Simulation summary

We ran r2SCAN meta-GGA on Os on Ta's site in TaSi2 (P6222) (rich limits set by the pure elements or spontaneous vacancies, ignoring other compounds) (remark: not checked against measurements) and found that its defect formation energy of dissolved Os, Ta-rich chemical potentials, bulk Os reference is 1.30 eV and its defect formation energy of dissolved Os, Si-rich chemical potentials, bulk Os reference is -0.08 eV.
When a Sc_Al center in gold dialuminide (No. 225) (chemical potentials bounded by the elemental phases or spontaneous vacancy formation, competing compounds not considered) is calculated with RPBE on r2SCAN geometries (remark: not checked against measurements), the defect formation energy of dissolved Sc, Au-rich chemical potentials, bulk Sc reference is -0.78 eV and the defect formation energy of dissolved Sc, Al-rich chemical potentials, bulk Sc reference is -0.16 eV.
We ran PBEsol on r2SCAN geometries on a Ge_i center in zirconium(IV) carbide (No. 225) (remark: not checked against measurements; it pushes an atom of C off its site) and found that its E_sol(Ge) vs. bulk Ge is 5.25 eV.
We ran r2SCAN meta-GGA on an extra Mo atom in amorphous Al2SiO5 (charge +3, Fermi level at mid-gap, mean over cells' lowest sites) (remark: not checked against measurements; a learned potential made the glass) and found that its solution energy with bulk molybdenum as the reference state is 3.54 eV and its insertion energy relative to an isolated Mo atom is -2.07 eV.
When Li interstitial in a-Ni55W45 (geometry-optimized from the largest cavities, site average) is calculated with PBEsol on r2SCAN geometries (remark: not checked against measurements; a learned potential made the glass), the solution energy with bulk lithium as the reference state is 0.76 eV.
When Fe interstitial in a-HfO2 (defect charge +3, EF at mid-gap, mean over cells (lowest-energy site in each)) is calculated with DD-PBE0 on r2SCAN geometries (remark: not checked against measurements; a learned potential made the glass; the glass settled further in some cells), the insertion energy relative to an isolated Fe atom is -3.31 eV.
When La on Al's site in Ru2Al3 (I4/mmm) (the lowest of the inequivalent sites) is calculated with RPBE on r2SCAN geometries (remark: not checked against measurements), the heat of solution of lanthanum (references: bulk La and bulk Al) is 3.09 eV.
We ran DD-PBE0 on r2SCAN geometries on a single extra Zn atom in B- and P-containing silicate glass (BPSG) with 3 B and 2 P per 14 Si (defect charge +2, EF at mid-gap, mean over cells (lowest-energy site in each)) (remark: not checked against measurements; the glass is a bond-switching model) and found that its insertion energy relative to an isolated Zn atom is -1.07 eV.
We ran r2SCAN meta-GGA on a Cl_i center in trinickel silicide (No. 221) (most favorable site, Cl 6-fold coordinated to Ni, μ_Cl referenced to HCl consumed and H2 formed) (remark: not checked against measurements; the small cell strains the interstitial, raising its energy) and found that its dissolution energy neglecting zero-point vibrations is 7.54 eV and its ZPE-corrected solution energy is 7.57 eV.
When Pt interstitial in a-TaN (geometry-optimized from the largest cavities, site average) is calculated with r2SCAN meta-GGA (remark: not checked against measurements; a learned potential made the glass; an estimate, as the glass settled further at some sites), the solution energy with bulk platinum as the reference state is 0.65 eV.
We ran PBEsol on r2SCAN geometries on Sb on Zr's site in ZrN (Fm-3m) (remark: not checked against measurements) and found that its heat of solution of antimony (references: bulk Sb and bulk Zr) is 6.92 eV.
When an additional Y atom in organosilicate glass (SiCOH) with a 25% fraction of CH2 bridging groups (defect charge +3, EF at mid-gap, mean over cells (lowest-energy site in each)) is calculated with PBEsol on r2SCAN geometries (remark: not checked against measurements; the glass is a bond-switching model), the solution energy with bulk yttrium as the reference state is 2.56 eV and the insertion energy relative to an isolated Y atom is -2.05 eV.